DFT results

Task: estimate the HSE06 on r2SCAN geometries result for a Zn atom (bonded to 4 O; 2.86 Å from the defect) at an O vacancy (charge 0; the missing O was bonded to 2 In and 1 Ga; nearest metals Ga at 1.7 Å, In at 2.0 Å, In at 2.5 Å, Zn at 2.9 Å and In at 3.0 Å) in a-InGaZnO4 obtained at a quenching rate of 270 K ps⁻¹ (remark: such values missed their lab check; a learned potential made the glass).
Answer: quadrupole coupling C_Q of ⁶⁷Zn 24.5 MHz

Q: What does LAK on r2SCAN geometries give for a Zn atom (bonded to 5 O; to 4 O without the defect; 2.40 Å from the defect) at interstitial H (charge +1; as a hydroxyl; nearest metals Zn at 2.4 Å, In at 2.5 Å, In at 2.7 Å, Ga at 3.0 Å and In at 3.0 Å) in amorphous In-Ga-Zn oxide (In:Ga:Zn = 3:1:2) (remark: such values missed their lab check; a learned potential made the glass; the sign means little, as η is near 1)?
A: The quadrupole coupling C_Q of ⁶⁷Zn is -16.0 MHz.

Q: What does LAK on r2SCAN geometries give for a Zn atom (bonded to 4 O at 1.87 to 2.08 Å) in a-InGaZnO (In:Ga:Zn = 1:1:2) (undefected host, quenched structure no. 4) (remark: such values missed their lab check; a learned potential made the glass)?
A: The quadrupole coupling C_Q of ⁶⁷Zn is -26.8 MHz.

Task: estimate the LAK on r2SCAN geometries result for a Zn atom (bonded to 4 O; 1.98 Å from the defect) at an O vacancy (charge +2; the missing O was bonded to 4 Zn; nearest metals Zn at 2.0 Å, Zn at 2.4 Å, Zn at 2.4 Å, Zn at 2.5 Å and Zn at 3.2 Å) in amorphous In-Zn-O with In:Zn = 1:5 (remark: such values missed their lab check; a learned potential made the glass; includes a lasting rearrangement of the glass; the sign means little, as η is near 1).
Answer: quadrupole coupling C_Q of ⁶⁷Zn 15.8 MHz

Task: estimate the HSE06 on r2SCAN geometries result for a Zn atom (bonded to 4 O; 2.41 Å from the defect) at interstitial H (charge -1; as a hydroxyl; nearest metals Zn at 2.4 Å, Zn at 2.5 Å, In at 2.7 Å, Zn at 2.9 Å and Zn at 3.3 Å) in a-InGaZnO (In:Ga:Zn = 5:1:6) (remark: such values missed their lab check; a learned potential made the glass; it may ionize in a larger cell; metals trap two of the electrons, and in HSE06 such forms are almost never as stable as charge +1).
Answer: quadrupole coupling C_Q of ⁶⁷Zn 18.4 MHz

Q: What does r²SCAN give for a Zn atom (bonded to 4 O; 3.74 Å from the defect) at an O vacancy (charge 0; the missing O was bonded to 1 In, 2 Ga and 1 Zn; nearest metals Ga at 1.7 Å, Ga at 1.7 Å, Zn at 1.8 Å, In at 2.7 Å and Ga at 3.2 Å) in amorphous In-Ga-Zn oxide (In:Ga:Zn = 1:3:6) (remark: such values missed their lab check; a learned potential made the glass)?
A: The quadrupole coupling C_Q of ⁶⁷Zn is 15.5 MHz and the field-gradient asymmetry η is 0.74.

Task: estimate the r2SCAN with semicore states result for a Zn atom (bonded to 4 O at 1.98 to 2.15 Å) in amorphous In-Zn-O with In:Zn = 1:3 (undefected host, quenched structure no. 1) (remark: such values missed their lab check; a learned potential made the glass).
Answer: quadrupole coupling C_Q of ⁶⁷Zn 18.1 MHz

Q: What does LAK on r2SCAN geometries give for a Zn atom (bonded to 5 O; 2.80 Å from the defect) at interstitial H (charge -1; as a hydroxyl; nearest metals Ga at 2.5 Å, In at 2.5 Å, In at 2.6 Å, In at 2.7 Å and Zn at 2.8 Å) in a-InGaZnO (In:Ga:Zn = 1:1:4) (remark: such values missed their lab check; a learned potential made the glass; it may ionize in a larger cell; metals trap two of the electrons, and in HSE06 such forms are almost never as stable as charge +1; includes a lasting rearrangement of the glass)?
A: The quadrupole coupling C_Q of ⁶⁷Zn is 9.0 MHz.

Task: estimate the r2SCAN with semicore states result for a Zn atom (bonded to 4 O at 1.91 to 2.04 Å) in amorphous Ga-Zn oxide (Ga:Zn = 1:5) (defect-free, quenched sample 1) (remark: such values missed their lab check; a learned potential made the glass).
Answer: quadrupole coupling C_Q of ⁶⁷Zn 18.1 MHz

Task: estimate the LAK on r2SCAN geometries result for a Zn atom (bonded to 4 O; 3.76 Å from the defect) at an O vacancy holding one H (charge +1; as H on metal; the missing O was bonded to 2 Ga and 1 Zn; nearest metals Ga at 1.8 Å, Zn at 1.9 Å, Zn at 2.5 Å, Ga at 3.2 Å and Zn at 3.6 Å) in amorphous Ga-Zn oxide (Ga:Zn = 1:2) (remark: such values missed their lab check; a learned potential made the glass; includes a lasting rearrangement of the glass).
Answer: quadrupole coupling C_Q of ⁶⁷Zn 34.5 MHz

Task: estimate the LAK on r2SCAN geometries result for a Zn atom (bonded to 4 O; 3.49 Å from the defect) at an O vacancy holding one H (charge +1; as H on metal; the missing O was bonded to 1 In, 1 Ga and 2 Zn; nearest metals Ga at 1.7 Å, Zn at 2.1 Å, In at 2.5 Å, Zn at 2.8 Å and Zn at 3.5 Å) in a-InGaZnO (In:Ga:Zn = 4:2:3) (remark: such values missed their lab check; a learned potential made the glass).
Answer: quadrupole coupling C_Q of ⁶⁷Zn 5.0 MHz

Q: What does HSE06 on r2SCAN geometries give for a Zn atom (bonded to 4 O; 2.52 Å from the defect) at interstitial H (charge -1; as H on metal; nearest metals Ga at 1.5 Å, Zn at 2.5 Å, In at 2.5 Å, Ga at 3.0 Å and Zn at 3.4 Å) in a-InGaZnO (In:Ga:Zn = 1:3:2) (remark: such values missed their lab check; a learned potential made the glass; usually not the lowest form at this charge)?
A: The quadrupole coupling C_Q of ⁶⁷Zn is -9.8 MHz.